{"formula": "Sn2Zn4SSe5", "sg": "Cm", "xc": "DFT-HSE06", "mean distance from the Sn site to its 4 nearest neighbours [Å]": 2.865}
{"formula": "SnSi2O6", "sg": "C2", "xc": "DFT-PBEsol", "mean distance from the Sn site to its 4 nearest neighbours [Å]": 1.938}
{"formula": "Gd2Sn2O7", "sg": "C2/m", "xc": "DFT-PBEsol", "mean distance from the Sn site to its 4 nearest neighbours [Å]": 1.975}
{"formula": "SnS2", "sg": "P21/c", "xc": "DFT-r2SCAN", "mean distance from the Sn site to its 4 nearest neighbours [Å]": 2.419}
{"formula": "AgAlSnS4", "sg": "C2", "xc": "DFT-HSE06", "mean distance from the Sn site to its 4 nearest neighbours [Å]": 2.418}
{"formula": "Sn2SSe3", "sg": "Cm", "xc": "r²SCAN+D3(BJ)", "mean distance from the Sn site to its 4 nearest neighbours [Å]": 2.518}